Q: What does HISS give for In8GaSi (P1) (remark: doubtful: the cell and its end members may not have kept one structure)?
A: The energy of mixing from In4Ga and In4Si in the P-1 structure is 13.39 meV/atom.